Calculated properties

HSE06 hybrid DFT predicts that a substitutional Ca impurity at the In site (CaIn) (10-fold site) in tetragonal indium monotelluride (space group I4/mcm) (1/16 substitution) (remark: doubtful: the cell's symmetry or starting geometry may have kept it from a lower structure) has a substitution energy of -2.0 eV.
r2SCAN meta-GGA gives Mg3CdTe4 (space group P-4m2) a lattice constant a of 4.594 Å and a lattice constant c of 12.94 Å.
r2SCANh gives a substitutional Sn impurity at the P site (SnP) (site 1 of 4) in Ga2PAs (space group Pm) (1/8 substitution) (remark: doubtful) a net spin moment of the cell of 0.000 μB and a largest spin moment on one atom of 0.000 μB.
PET-OMat-S (machine-learned potential) predicts that the (110) surface of CaYRh2 (space group P4/mmm) (4.8 Å film) has a surface energy of 1.0 J/m².
r2SCAN-L gives LaAg2O4 (space group C2/c) a density of states within about 0.4 eV of the Fermi level of 0.476 states/eV per atom.
r2SCAN meta-GGA gives a substitutional Ta impurity at the Hf site (TaHf) in La3HfBi5 (space group P6_3/mcm) (1/4 substitution) a substitution energy of 1.5 eV.
DFT (PBEsol) gives a neutral N antisite on the C site (NC) in Ti3CrCN3 (space group R3m) (simulation box of 32 atoms) a density of states within about 0.4 eV of the Fermi level of 0.397 states/eV per atom, a spin polarisation near the Fermi level of 4.19 %, a net spin moment of the cell of 8.446 μB and a largest spin moment on one atom of 1.996 μB.
HSE06 hybrid DFT predicts that Se substituting for S in galena (PbS) (space group Fm-3m) (12.5% Se) (remark: doubtful) has a change in volume per atom of 1.317 %.
HSE06 hybrid DFT predicts that a neutral vacancy on the O sublattice (VO) in GdPd2O4 (space group I4_1/a) (28-atom supercell, elemental reference states) (remark: doubtful: it includes the strain energy of another functional's geometry) has a defect formation energy of 1.7 eV.
r2SCAN+rVV10 gives TaRu3B (space group Pm-3m) a density of states within about 0.4 eV of the Fermi level of 0.280 states/eV per atom.
r2SCAN+rVV10 predicts that a neutral P antisite on the Sb site (PSb) in antimony phosphide (space group P-1) (P-rich limit, 36-atom supercell) (remark: doubtful: it includes the strain energy of another functional's geometry) has a defect formation energy of 0.3 eV.
GFN1-xTB (tight binding) gives HfSi6C7 (space group Imm2) (remark: doubtful) a hole mass (harmonic mean over directions) of 4.213 m_e.
DD-r2SCANH predicts that NaBaCoH6 (space group F-43m) has a theoretical widest gap near the Fermi level of 5.927 eV and a theoretical gap between filled and empty levels of 5.927 eV.
WC gives Fe4Co3PtNi2(110) surface (space group P4mm) (8.0-Å-thick slab) a density of states within about 0.2 eV of the Fermi level of 0.782 states/eV per atom, a spin polarisation near the Fermi level of -58.77 % and a largest spin moment on one atom of 2.971 μB.
r2SCAN+D4 predicts that Ba2Sr2P2O(100) surface (space group I4/mmm) (12.1-Å-thick slab) (remark: doubtful: the gap is so narrow that the bands may be crossed or inverted) has a theoretical band gap of 0.1 eV.
DFT-LDA predicts that the (101) surface of Y5RuIr4 (space group P4/mmm) (13.3 Å film) (remark: doubtful) has a density of states within about 0.2 eV of the Fermi level of 0.519 states/eV per atom.
HSE06+D3(BJ) predicts that HfTaSe (space group P4/nmm) has a density of states within about 0.4 eV of the Fermi level of 0.426 states/eV per atom.
MACE-MPA-0 (machine-learned potential) gives Ba3In2Bi4 (space group C2/m) a volume of 39 Å³ per atom.
HSE06 hybrid DFT gives a (100) film of ScAuAg (about 9 Å thick, with Zn for the outermost Ag) a density of states within about 0.2 eV of the Fermi level of 0.315 states/eV per atom.
optPBE-vdW gives a (100)-oriented slab of Fr4OCl2 (thickness t ≈ 14 Å (ordered-cell indices), Rb substitution at the outermost Fr sites) an electron affinity of 2.3 eV.
PET-OMat-S (machine-learned potential) predicts that a neutral Cu vacancy in NiCu2Al4 (space group I4/mmm) (28-atom cell, from the pure elements) has a defect formation energy of 0.4 eV.
HSE06 hybrid DFT predicts that Ti3Si5Ge (space group C2) has an energy of formation of -0.5 eV per atom.
optPBE-vdW predicts that a neutral vacancy on the Hf sublattice (VHf) (site 3 of 3) in Hf5ZrN5 (space group C2/m) (simulation box of 33 atoms) has a density of states within about 0.4 eV of the Fermi level of 0.358 states/eV per atom.
optB88-vdW gives the (100) surface of TaNi5 (space group C2/m) (7.6 Å film) a density of states within about 0.2 eV of the Fermi level of 1.164 states/eV per atom.
DFT (PBEsol) gives B3NPAs (space group Cm) (remark: without LO-TO splitting) a top optical phonon of 985 cm⁻¹.
r2SCAN meta-GGA gives a substitutional Bi impurity at the Sb site (BiSb) (site 3 of 3) in Ga6AlAs4Sb3 (space group Cm) (1/9 substitution) a lattice constant a of 7.206 Å, a lattice constant b of 4.161 Å, a lattice constant c of 23.92 Å, a mean distance from the doped site to its 4 nearest neighbours of 2.667 Å and a change in volume per atom of 0.504 %.
DFT (PBEsol) predicts that palladium sesquioxide (space group Cmmm) has a density of states within about 0.4 eV of the Fermi level of 0.353 states/eV per atom.
HSE06 hybrid DFT gives the (110) surface of ScZrRh2 (space group Fm-3m) (4.6 Å film) (remark: doubtful) a work function of 3.8 eV.
r2SCAN+SOC gives the (311) surface of L12 AuCu3 (space group Pm-3m) (6.7 Å film) a density of states within about 0.2 eV of the Fermi level of 0.281 states/eV per atom.
DFT (PBEsol) gives VFePt2 (space group P4/mmm) (remark: doubtful) a density of states within about 0.4 eV of the Fermi level of 0.814 states/eV per atom, a spin polarisation near the Fermi level of -74.40 % and a largest spin moment on one atom of 2.359 μB.
r2SCAN meta-GGA gives a substitutional In impurity at the Pd site (InPd) in Ba3Sr2Pd (space group Immm) (25% In substitution) a lattice constant a of 4.580 Å, a lattice constant b of 6.457 Å, a lattice constant c of 22.52 Å, a mean distance from the doped site to its 6 nearest neighbours of 3.410 Å and a change in volume per atom of 3.792 %.
SOGGA gives Y2ZnSn(100) surface (space group P2_1/m) (11.2-Å-thick slab) (remark: doubtful: it includes the strain energy of another functional's geometry) a surface energy of 1.3 J/m².